DFT results

formula & symmetry & functional & energy of formation [eV per atom] \\
\hline
Rb2Mg2H4ClF & I4/mmm & vdW-DF2 & -1.17 \\
orthorhombic ordered AlP$_{0.25}$As$_{0.75}$ & Pmm2 & GGA-PBEsol & -0.46 \\
GaSb3N3As & P3m1 & r²SCAN & 0.34 \\
Hf2VCN2 & Cm & PET-OMat-S (machine-learned potential) & -0.96 \\